formula, symmetry, case, theory, remark, result, lab value
monoclinic PtNi3Ge2Si2, "Pm, monoclinic", "biaxial ε_∥ = +2.4%, (100) plane", AM05, -, volume per atom 14 A^3/atom, -
trigonal HfSiC2, "P3m1, trigonal", in the unit cell of TiSiC2, WC, -, m_e* 0.69 m_e, -
trigonal BeZnSeTe, "P3m1, trigonal", -, PBE+D3(BJ), -, formation energy -0.5 eV/atom, -
Mg2CdZn2Se5, Imm2, -, DFT (PBEsol), -, low-frequency dielectric constant 9, -
tetragonal Ag2Cd, "I4/mmm, tetragonal", "biaxial ε_∥ = +1.5%, (001) plane", DFT (PBEsol), -, softest optical mode frequency at q = 0 (negative if unstable) 122.3 1/cm, -
tetragonal Sr2RuSnO6, "I4/m, tetragonal", -1.6% [001] uniaxial strain, SevenNet-0 (machine-learned potential), -, "strain energy 1.907 meV atom⁻¹; uniaxial stress (+ tensile, − compressive) -2.927 GPa", -
hcp zinc metal, -, -, DFT (PBE), -, density 7.088 g cm⁻³; average nearest-neighbor distance ⟨d_NN⟩ 2.638 Å; lattice parameter a 2.638 Å; c-axis length 5.085 Å; avg. NN distance at the Zn site (12 neighbors) 2.801 Å, "density = 7130 kg/m³ (293 K), a = 2.66, c = 4.937 Å (hcp)"
trigonal ordered Si0.125Ge0.875, "P3m1, trigonal", -, HSE03, -, calculated minimum direct energy gap 0.564 eV, -
ScVSi2, Pmc21, +4.5% uniaxial strain along [001], DFT (PBEsol), -, longest V bond length in the first coordination shell 2.793 Å; mean ε_trans -1.256 %, -
Li2BiSbO6, R3, -, DFT (PBEsol), -, density 6.650 g cm⁻³; average nearest-neighbor distance ⟨d_NN⟩ 1.993 Å; lattice parameter a 5.231 Å; c-axis length 13.93 Å; avg. NN distance at the Sb site (6 neighbors) 2.004 Å, -
tetragonal Ba2SrTi3O9, "P4mm, tetragonal", -, DFT (PBE), -, m_e* 0.63 m_e, -
YGaAlN3, Imm2, on the lattice of ScGaAlN3, r2SCAN meta-GGA, -, calculated VBM–CBM gap 2.0 eV, -
tetragonal HgPbS2, "P4/mmm, tetragonal", -, PET-MAD-S 1.6 (machine-learned potential), -, softest optical mode frequency at q = 0 (negative if unstable) 25.29 1/cm, -
Mg4ZrN4, P-43m, -, TPSS, -, hole conductivity effective mass (directional harmonic mean) 1.226 m_e, -
monoclinic ordered Ga1.5Al0.5O3, "Cm, monoclinic", "biaxial ε_∥ = -1.5%, (001) plane", DFT (PBEsol), -, longest O bond length in the first coordination shell 2.043 Å; out-of-plane strain normal to (001) 1.030 %, -
indium(II) selenide, -, two-dimensional structure, DFT-LDA, -, formation energy -0.4 eV/atom, -
tetragonal Fe2Co3Pt3, "P4mm, tetragonal", -, PET-OMat-S (machine-learned potential), -, softest optical mode frequency at q = 0 (negative if unstable) 94.04 1/cm, -
ordered AlTe0.25Se0.5S0.25, -, "two-dimensional structure, +4% in-plane uniaxial strain perpendicular to the shortest lattice vector", DFT (PBEsol), -, transverse in-plane strain ε_trans -0.803 %, -
B3 titanium(IV) carbide, -, -, DFT (PBE), -, calculated VBM–CBM gap 0.4 eV, -
hexagonal ordered WS0.5Se1.5, "P-6m2, hexagonal", -, SCAN, doubtful: it includes the strain energy of another functional's geometry, formation energy -0.6 eV/atom, -
tetragonal Sr2BiNbO6, "P4/mmm, tetragonal", -, DFT (PBE), -, volume per atom 16 A^3/atom, -
orthorhombic PbSnTe2, "Pmma, orthorhombic", "+1% (001) biaxial strain, out-of-plane dimension fixed", PET-OMat-S (machine-learned potential), -, strain energy 1.772 meV atom⁻¹; half-trace of the in-plane stress tensor (compression negative) 0.805 GPa, -
Bi2Sb4Se6Te3, -, "two-dimensional structure, biaxial strain ε_∥ = +1.2%", DFT (PBE), -, hole conductivity effective mass (directional harmonic mean) 0.943 m_e; strain energy 2.222 meV atom⁻¹; average in-plane stress (tensile positive) 0.936 N/m, -
monoclinic ordered Si0.5Ge0.5, "Cm, monoclinic", -, optB88-vdW, doubtful: it includes the strain energy of another functional's geometry, relative energy E_rel (reference: I212121 ordering) 1.868 meV atom⁻¹, -